DFT results

| Crystal | Method | Remark | Result |
|---|---|---|---|
| HF adsorbed on Al/Cu-terminated η2-CuAl(001) (axes b < c < a) | detailed balance with unit sticking on optB88-vdW//rev-vdW-DF2 | the same calculation in rev-vdW-DF2 missed its lab check on binding energies | log10 of the desorption rate constant in s⁻¹ (200 °C) 10.6; log10 of the desorption rate constant in s⁻¹ (300 °C) 11.3; log10 of the desorption rate constant in s⁻¹ (400 °C) 11.8 |
| Zr(N(CH3)2)3Cp adsorbed on Al-terminated D023-ZrAl3(110) | detailed balance with unit sticking on rev-vdW-DF2 | this method missed its lab check on binding energies | log10 of the desorption rate constant in s⁻¹ (200 °C) 5.0; log10 of the desorption rate constant in s⁻¹ (300 °C) 7.8; log10 of the desorption rate constant in s⁻¹ (400 °C) 9.8 |
| CHCCHCCO/Rh(100) adsorption system | detailed balance with unit sticking on rev-vdW-DF2 | this method missed its lab check on binding energies | log10 of the desorption rate constant in s⁻¹ (200 °C) -42.1; log10 of the desorption rate constant in s⁻¹ (300 °C) -31.3; log10 of the desorption rate constant in s⁻¹ (400 °C) -23.7 |
| cyclo[C(CH2CH3)(SiI3)CHCHCHCH](ads) on CoSi2(110), Co/Si-terminated | detailed balance with unit sticking on optB88-vdW//rev-vdW-DF2 | the same calculation in rev-vdW-DF2 missed its lab check on binding energies | log10 of the desorption rate constant in s⁻¹ (200 °C) 5.0; log10 of the desorption rate constant in s⁻¹ (300 °C) 7.3; log10 of the desorption rate constant in s⁻¹ (400 °C) 8.8 |
| Mo(C6H6)2/Mo(111) adsorption system | detailed balance with unit sticking on optB88-vdW//rev-vdW-DF2 | the same calculation in rev-vdW-DF2 missed its lab check on binding energies | log10 of the desorption rate constant in s⁻¹ (200 °C) 1.7 |
| Mo(PF3)6 adsorbed on Si-terminated Mo5Si3(110) | detailed balance with unit sticking on r2SCAN+rVV10//rev-vdW-DF2 | the same calculation in rev-vdW-DF2 missed its lab check on binding energies | log10 of the desorption rate constant in s⁻¹ (200 °C) 12.0; log10 of the desorption rate constant in s⁻¹ (300 °C) 12.9; log10 of the desorption rate constant in s⁻¹ (400 °C) 13.5 |
| Al(CH2CHCH2)Cl2 on Al-terminated Ni2Al3(10-11) | detailed balance with unit sticking on r2SCAN+rVV10//rev-vdW-DF2 | the same calculation in rev-vdW-DF2 missed its lab check on binding energies | log10 of the desorption rate constant in s⁻¹ (200 °C) -11.3; log10 of the desorption rate constant in s⁻¹ (300 °C) -5.9; log10 of the desorption rate constant in s⁻¹ (400 °C) -2.2 |
| CH2CCHC(CH2)OH adsorbed on Ni/Si-terminated NiSi(010) (axes b < a < c) | detailed balance with unit sticking on r2SCAN+rVV10//rev-vdW-DF2 | the same calculation in rev-vdW-DF2 missed its lab check on binding energies | log10 of the desorption rate constant in s⁻¹ (200 °C) -22.0; log10 of the desorption rate constant in s⁻¹ (300 °C) -14.7; log10 of the desorption rate constant in s⁻¹ (400 °C) -9.6 |